Computed values

[PET-OMAD-S (machine-learned potential)] monoclinic NbWTi2O8 [P2/m], (010) in-plane biaxial strain of +1%: energy difference ΔE with respect to the unstrained lattice = 2.478 meV per atom, average in-plane normal stress (+ tensile, − compressive) = 3.635 GPa
[Tersoff (force field)] monoclinic SiO2 [Cc], -4.5% axial strain in the [100] direction: energy difference ΔE with respect to the unstrained lattice = 8.837 meV per atom, uniaxial stress (tension positive) = -3.791 GPa
[AM05] orthorhombic CaMgAsI [Pmm2], (001) in-plane biaxial strain of +3%: energy difference ΔE with respect to the unstrained lattice = 5.559 meV per atom, average in-plane normal stress (+ tensile, − compressive) = 0.809 GPa
[LDA] spinel MgGa2O4 [Fd-3m], +1.5% biaxial strain in the (001) plane: energy difference ΔE with respect to the unstrained lattice = 2.689 meV per atom, average in-plane normal stress (+ tensile, − compressive) = 3.018 GPa
[SevenNet-0 (machine-learned potential)] rhombohedral MgZnGe2O6 [R3], (0001) in-plane biaxial strain of +4.5%: energy difference ΔE with respect to the unstrained lattice = 48.10 meV per atom, average in-plane normal stress (+ tensile, − compressive) = 15.92 GPa
[PET-MAD-S 1.6 (machine-learned potential)] tetragonal SrAl4 [I4/mmm], +3% strain along the [001] axis, no transverse cell relaxation: energy difference ΔE with respect to the unstrained lattice = 6.307 meV per atom, uniaxial stress (tension positive) = 2.970 GPa
[PBEsol] trigonal ZrNb2MoN4 [P-3m1], +2% biaxial strain in (11-20), no Poisson relaxation (remark: doubtful): energy difference ΔE with respect to the unstrained lattice = 19.68 meV per atom
[PET-MAD-S 1.6 (machine-learned potential)] SiGe [R-3m], +3% uniaxial strain along [11-20]: energy difference ΔE with respect to the unstrained lattice = 7.033 meV per atom, uniaxial stress (tension positive) = 3.506 GPa
[SevenNet-0 (machine-learned potential)] cubic Y3TlZnP4 [P-43m], +1.6% axial strain in the [111] direction: energy difference ΔE with respect to the unstrained lattice = 0.251 meV per atom, uniaxial stress (tension positive) = 0.152 GPa
[PET-OMAD-S+D3(BJ) (machine-learned potential)] monoclinic SnSSe [C2/m], -1% axial strain in the [010] direction: energy difference ΔE with respect to the unstrained lattice = 0.665 meV per atom, uniaxial stress (tension positive) = -0.952 GPa
[PET-MAD-S 1.6 (machine-learned potential)] tetragonal InNaO [P4/mmm], (110) in-plane biaxial strain of +0.75%: energy difference ΔE with respect to the unstrained lattice = 1.013 meV per atom, average in-plane normal stress (+ tensile, − compressive) = 1.294 GPa
[LDA] trigonal GeBi3SbS7 [P3m1], (0001) in-plane biaxial strain of -1%: energy difference ΔE with respect to the unstrained lattice = 1.601 meV per atom, average in-plane normal stress (+ tensile, − compressive) = -1.121 GPa